First-principles data

## triclinic C14H16Cu2I2N2S [P-1]
r2SCAN+rVV10 results
electrons per atom (filled shells, N 2p): 3.2
band centre from the valence band top (filled shells, N 2p): -5.63 eV
electrons per atom (filled shells, H 1s): 0.6
band centre from the valence band top (filled shells, H 1s): -6.82 eV
electrons per atom (filled shells, Cu 3d): 9.8
band centre from the valence band top (filled shells, Cu 3d): -1.54 eV

## C10H6Cu2N4 [C2/c]
r2SCAN+rVV10 results
electrons per atom (filled shells, H 1s): 0.7
band centre from the valence band top (filled shells, H 1s): -6.78 eV

## orthorhombic PtKRbP2 [Cmcm]
r2SCAN+rVV10 results
electrons per atom (filled shells, Rb 4p): 6.0
band centre from the valence band top (filled shells, Rb 4p): -12.60 eV
electrons per atom (filled shells, K 3p): 6.0
band centre from the valence band top (filled shells, K 3p): -15.55 eV
electrons per atom (filled shells, Pt 5d): 9.0
band centre from the valence band top (filled shells, Pt 5d): -3.35 eV

## hexagonal SnZnMn4C2 [P-6m2]
r2SCAN results
electrons per atom (filled shells, Sn 5p): 2.9
band centre from the Fermi level (filled shells, Sn 5p): -4.66 eV
electrons per atom (filled shells, C 2p): 3.4
band centre from the Fermi level (filled shells, C 2p): -5.31 eV

## triclinic Pd3As2O8 [P-1]
r2SCAN results
electrons per atom (filled shells, O 2p): 4.9
band centre from the valence band top (filled shells, O 2p): -4.45 eV

## monoclinic C15H14O7 [P2_1]
r2SCAN+rVV10 results
electrons per atom (filled shells, C 2p): 2.6
band centre from the valence band top (filled shells, C 2p): -4.25 eV
electrons per atom (filled shells, H 1s): 0.7
band centre from the valence band top (filled shells, H 1s): -4.59 eV
electrons per atom (filled shells, O 2p): 4.4
band centre from the valence band top (filled shells, O 2p): -3.25 eV

## LaRuB4 [Pbam]
r2SCAN results
electrons per atom (filled shells, B 2p): 2.4
band centre from the Fermi level (filled shells, B 2p): -4.31 eV

## rhombohedral Ga4Pd2IrBa [R-3m]
r2SCAN results
electrons per atom (filled shells, Ga 4s): 1.2
band centre from the Fermi level (filled shells, Ga 4s): -6.60 eV
electrons per atom (filled shells, Ga 4p): 2.2
band centre from the Fermi level (filled shells, Ga 4p): -3.48 eV

## cubic SnAu4Sb3 [Pm-3m]
r2SCAN results
electrons per atom (filled shells, Sb 5s): 1.8
band centre from the Fermi level (filled shells, Sb 5s): -9.26 eV
electrons per atom (filled shells, Sb 5p): 3.4
band centre from the Fermi level (filled shells, Sb 5p): -3.44 eV

## tetragonal Cu2BiRbF8 [I422]
r2SCAN+U results
electrons per atom (filled shells, Cu 3d): 9.1
band centre from the valence band top (filled shells, Cu 3d): -2.74 eV
electrons per atom (filled shells, F 2p): 5.7
band centre from the valence band top (filled shells, F 2p): -2.51 eV

## rhombohedral Ga4CuPt2Ba [R-3m]
r2SCAN results
electrons per atom (filled shells, Ba 5p): 5.9
band centre from the Fermi level (filled shells, Ba 5p): -13.81 eV
electrons per atom (filled shells, Pt 5d): 9.0
band centre from the Fermi level (filled shells, Pt 5d): -3.84 eV
electrons per atom (filled shells, Cu 3d): 9.7
band centre from the Fermi level (filled shells, Cu 3d): -3.58 eV

## Cs3LaP2S8 [P21]
r2SCAN+rVV10 results
electrons per atom (filled shells, Cs 5p): 6.0
band centre from the valence band top (filled shells, Cs 5p): -7.58 eV
electrons per atom (filled shells, La 5d): 1.7
electrons per atom (filled shells, La 4f): 0.2
band centre from the valence band top (filled shells, La 4f): -1.40 eV
electrons per atom (filled shells, P 3p): 2.8

## rhombohedral Pu3Li4AsS8 [R-3m]
r2SCAN results
electrons per atom (filled shells, S 3p): 4.7
band centre from the valence band top (filled shells, S 3p): -3.10 eV

## orthorhombic MgVO5As [P2_12_12_1]
r2SCAN results
electrons per atom (filled shells, O 2p): 5.1
band centre from the valence band top (filled shells, O 2p): -5.23 eV

## C10H10AuN2S8 [P-1]
r2SCAN+rVV10 results
electrons per atom (filled shells, N 2p): 3.4
band centre from the valence band top (filled shells, N 2p): -4.67 eV
electrons per atom (filled shells, H 1s): 0.7
band centre from the valence band top (filled shells, H 1s): -6.15 eV
electrons per atom (filled shells, Au 5d): 9.1
band centre from the valence band top (filled shells, Au 5d): -5.53 eV

## La3Ga5O12 [Ia-3d]
r2SCAN results
electrons per atom (filled shells, La 5d): 1.1
band centre from the valence band top (filled shells, La 5d): -2.26 eV
electrons per atom (filled shells, La 4f): 0.2
band centre from the valence band top (filled shells, La 4f): -1.32 eV
electrons per atom (filled shells, Ga 4s): 0.5
band centre from the valence band top (filled shells, Ga 4s): -5.29 eV